bare AlN(10-10), F atom (bonded to 2 Al of the surface) of reacted F2 (split into 2 × F (on Al)), coverage 1.08 per nm² by r2SCAN on r2SCAN+rVV10 geometries (remark: other products may be lower) => net Bader charge of the fluorine atom in the ground state -0.91 e, final-state partial charge on F from Bader analysis, including the charge of the core hole -0.09 e, change in adsorbate Bader electron population from the ground state to the core-hole state (overestimates electron transfer) 0.16
Si3H8* → SiH3SiHSiH3* + H* on the Si-terminated tetragonal MoSi2(112) surface with 1.8 C6H6/nm² preadsorbed, surface cell area 1.65 nm² by rev-vdW-DF2 (remark: this method missed its lab check on clean surfaces' barriers; the clean surface's cell may differ in width; it binds differently on the clean surface) => transition-state energy relative to that on the clean surface, both referenced to the gas phase 0.11 eV
CH2OH on O/Mo(110) at an O precoverage of 8.0 atoms/nm², surface cell area 1.12 nm² by rev-vdW-DF2 => minimum adsorbate–surface C–Mo distance 2.29 Å, minimum adsorbate–surface O–Mo distance 2.27 Å, longest intra-adsorbate C-H bond length 1.11 Å, d(C–O) in the adsorbate 1.47 Å, d(O–H) in the adsorbate 0.97 Å
alpha-Al2O3 (R-3c, No. 167), Ga_Al–V_O pair, lowest-energy configuration for each charge state by HSE06 (remark: not checked against measurements) => defect relaxation volume for q = 0 1.3 Å3, rate of change of formation energy with (001) in-plane biaxial tensile strain at charge 0 -25 meV/%, strain derivative of the defect formation energy for uniaxial stress along [100] (tensile strain positive), charge state 0, minimum over defect orientations -52 meV/%, strain derivative of the defect formation energy for uniaxial stress along [100] (tensile strain positive), charge state 0, maximum over defect orientations 30 meV/%
bixbyite Y2O3, Cu_Y center, Y site with O coordination number 6 and average bond distance 2.28 Å, supercell moment 1 μB for charge +1, 2 μB for charge 0, metastable atomic arrangement for charge 0 by HISS (remark: the host also self-traps holes; such values missed their lab check) => vertical emission energy for radiative hole capture at charge state 0 0.09 eV, vertical photoionisation energy for hole release from charge state +1 2.77 eV
amorphous GaZnO_x (Ga/Zn = 1/5), O atom (bonded to 3 Ga; 3.57 Å from the defect) at an O vacancy holding one H (charge -1; as H on metal; the missing O was bonded to 1 Ga and 3 Zn; nearest metals Ga at 1.6 Å, Zn at 1.8 Å, Zn at 2.1 Å, Zn at 2.7 Å and Ga at 3.2 Å) by LAK on r2SCAN geometries (remark: such values missed their lab check; a learned potential made the glass; metals trap two of the electrons, and in HSE06 such forms are almost never as stable as charge +1) => ¹⁷O C_Q 4.28 MHz
BaTiO3 perovskite with 1 W on Ti sites and 1 barium vacancy per 8 f.u., lowest-energy ordering found, stress-free, R3m symmetry, pseudocubic a ≤ b ≤ c, single-domain clamped crystal at 0 K by r2SCAN+rVV10 with PBEsol's Born charges and ε∞ (remark: this method missed its lab check; the cell is polar, so this may be a frozen ferroelectric's response) => smallest eigenvalue of the static dielectric tensor 100, principal static dielectric constant ε2 (ε1 ≤ ε2 ≤ ε3) 119, maximum static dielectric eigenvalue ε_max 119
amorphous InGaO_x (In/Ga = 2/1), O atom (neighbours In at 2.10 Å (which has 6 O), In at 2.18 Å (6 O), In at 2.20 Å (4 O), In at 2.22 Å (6 O); 2.53 Å from the defect) at interstitial H (charge -1; as H on metal; nearest metals In at 1.8 Å, In at 2.3 Å, Ga at 2.5 Å, In at 3.2 Å and Ga at 3.5 Å) by LAK on r2SCAN geometries (remark: such values missed their lab check; a learned potential made the glass; usually not the lowest form at this charge) => ¹⁷O C_Q -1.59 MHz, EFG tensor asymmetry 0.52
ordered Hf0.5Zr0.5O2 (Pc, No. 7), Ga_Hf–Ga_Hf pair, polar orthorhombic phase, Hf and Zr in alternate (001) planes, charge -2, atom: O with 1 Ga at 1.92 Å and 2 Zr at 2.02 to 2.16 Å, 1.9 Å from the defect by r2SCAN => net Bader charge on O in the ground state -1.28 e, defect-induced change in the Bader charge on oxygen 0.07 e
TS-1 of Si-Si bond breaking by the HF2⁻ anion in the silicon model cluster SiF3-SiH2OH in aqueous solution, 3 further explicit waters, etchant at 1 mol/L, associative path; at this point: Si-F forms by ωB97M-V/SMD//B3LYP-D4 => WBI(Si–Si_leaving) 0.88, intrinsic atomic orbital partial charge on the central silicon atom 1.60 e, IAO partial charge of the leaving silicon atom 0.83 e, Si-F WBO (bond being formed) 0.18
RuSi (Pm-3m, No. 221), additional atom of osmium, on a Ru site, having kicked out the Ru atom by r2SCAN => partial charge on osmium from Bader analysis -1.03 e, μ(Os) 0 Bohr magnetons, trace of the relaxation volume tensor 28.0 Å3, shortest Os-Si interatomic distance 2.55 Å, shortest Os-Ru interatomic distance 2.93 Å
Al on Ta's site in a stack of amorphous SiO2 between TaN(001) electrodes with 4.0 more O per nm², 2.1 Å from the electrode's outer plane at interface 1, at a site bonded to 5 N + 1 O, 8.0×10¹³ per cm² by PBEsol (remark: one site in one model; the defect moves or rebonds away from this site; includes another atom's leaving its site) => atoms-in-molecules (AIM) net charge on the aluminum atom 2.51 e
4H-SiC(11-20) (rest of the surface covered with H), reaction SiH2Cl* + H* → SiH2* + HCl(g) (elimination from an adsorbed fragment; the group's Cl leaves with the other site's H) at two bonded surface atoms (Si-SiH2Cl and C-H), 1.07 nm² supercell by r2SCAN+rVV10 (remark: not checked against measurements; the reference surface relaxed to a lower form) => reaction energy to the separated products 3.07 eV, reaction energy with the products still adsorbed 2.86 eV, ΔE for desorption of the volatile product 0.21 eV
[Cu(C6H5O3)(H2O)4]⁺ in aqueous solution, octahedral, doublet, ligand bound by 1 carbonyl O and 1 phenolic O; ligand, in any protonation state: maltolate by B3LYP-D4/C-PCM with 12 explicit outer waters => average copper–phenolic O bond length 1.972 Å, average of the Cu–O(C=O) bond lengths 2.019 Å, mean Cu–O(water) bond distance 2.250 Å, H-bond count with outer waters (solute as donor) 8, nHB accepted from outer-shell waters 5
amorphous Ga-Zn oxide (Ga:Zn = 2:1), Zn atom (bonded to 5 O; 3.23 Å from the defect) at interstitial H (charge -1; as H on metal; nearest metals Ga at 1.6 Å, Zn at 2.5 Å, Zn at 3.0 Å, Zn at 3.1 Å and Zn at 3.2 Å) by LAK on r2SCAN geometries (remark: such values missed their lab check; a learned potential made the glass; usually not the lowest form at this charge) => C_Q (e²qQ/h) of ⁶⁷Zn 17.3 MHz
ZnO, Ag_Zn–V_Zn pair, lowest-energy configuration for each charge state by HSEsol (remark: not checked against measurements) => V_rel (q = -2, EF = VBM) 5.3 Å3, relaxation volume for q = -2, EF at the CBM 0.6 Å3, change in formation energy per unit tensile biaxial strain in the (001) plane for charge state -2 with the Fermi level at the valence band maximum -63 meV/%, minimum ∂E_form/∂ε over orientations, uniaxial tension along [100] with lateral relaxation, charge state -2, Fermi level at Ev -23 meV/%, upper limit over orientations of the formation energy vs. tensile strain slope, uniaxial stress along [100], charge -2, Fermi energy at the valence band edge -14 meV/%
uncovered (0001) face of cobalt, surface Co atom (bonded to 9 Co, and to F of the adsorbate; 0.1 Å above the adsorbate-free surface's top heavy atom; one of 3 alike) beside reacted CF2 (split into CF (on Co) and F (on Co)), adsorption density 1.19 nm⁻² by r2SCAN+rVV10 (remark: other products may be lower) => min. Co-Co bond distance 2.41 Å, longest Co–Co bond length 2.55 Å, d(Co–F_ads) 2.01 Å
amorphous InGaO_x (In/Ga = 3/1), O atom (bonded to 4 In at 2.06 to 2.26 Å), defect-free, melt-quenched sample 7 by LAK on r2SCAN geometries (remark: such values missed their lab check; a learned potential made the glass) => ¹⁷O C_Q 2.27 MHz
amorphous Si2N2O surface with 1.7 NH2/nm², 3.4 OH/nm² and 3.4 NH/nm², etch step (*NH)2(*O)Si(OH) + H2O(g) + H2O(g) → (*NH)(*O)Si(OH)2 + *NH2 + H2O(g) (H2O breaking the Si-N back bond, with a second H2O as the proton's relay), cleavage of the 1.73 Å bond of the Si initially coordinated by O at 1.62 and 1.66 Å and N at 1.70 and 1.73 Å, cell area 1.18 nm² by r2SCAN+rVV10 (remark: its edge-sharing tetrahedra may be unusually reactive; one patch of a glass that a learned potential made; one site of one small amorphous model; the surface is metastable, as it has a lower form) => zero-point contribution to ΔE_rxn from separated reactants to separated products 0.13 eV
CCHC adsorbed on Rh(111) precovered with 6.0 N per nm², 1.01 nm² cell by RPBE//rev-vdW-DF2 (remark: the same calculation in rev-vdW-DF2 missed its lab check on clean surfaces; the layer has a lower arrangement that the search missed) => formation energy with CH4(g) and H2(g) as reference states 5.86 eV, ΔΔE_ads vs. clean surface (positive = weaker binding) 0.97 eV
rutile TiO2 supercell (16 formula units) with 1 In substituting for Ti and 1 Cl for O, most stable of the configurations tested, unstressed, monoclinic Cm, axes as in ideal rutile with a ≤ b by PBEsol (remark: not checked against measurements; the rutile cell can't hold a distortion that may lower it) => cell parameter a 4.645 Å, cell parameter along the b axis 4.684 Å, c 2.975 Å, cell volume per formula unit 32.34 Å3, maximum lattice angle deviation from 90° 2.0 deg
hydroxylated α-cristobalite SiO2(101) (single silanols, 4.9 OH/nm²), band of the antisymmetric Si-Cl stretch of Cl bonded to Si (2 modes per cell) at the reacting site after the step O-SiMe3* + SiCl4 → O-SiCl3* + SiMe3Cl (earlier: SiMe3(NMe2) binds at O-H and loses NMe2 as HNMe2), cell area 1.6 nm² by PBEsol (remark: not checked against measurements; the product may have lower forms; rough, from few k-points) => IR intensity per cell summed over both in-plane directions 390 km/mol
In_6 on W(110)-(2×1)-O (0.5 ML, threefold hollow sites), energetically best arrangement flat on the substrate by r2SCAN+rVV10 (remark: the flat form isn't level) => minimum In-In interatomic distance in the cluster 3.08 Å, shortest bond length to surface O 2.35 Å, overall charge state of the cluster from Bader charge analysis 1.83 e, sum of the Hirshfeld spin moments of the cluster atoms 0.0 Bohr magnetons, cluster–support adhesion energy, E_adh (gas-phase cluster fixed in the adsorbed geometry as reference, positive for binding) 9.64 eV
Al2Pt (Fm-3m, No. 225), CaF2-type, tensile loading along [100] at a fixed hydrostatic tensile stress of 2 GPa, remaining stresses relaxed, σ and ε referenced to the hydrostatic state by r2SCAN (remark: past the first instability in r2SCAN) => strain enthalpy at 55% tensile strain 1065.1 meV per atom, strain enthalpy at 57.5% tensile strain 1141.9 meV per atom, strain enthalpy at 60% tensile strain 1217.5 meV per atom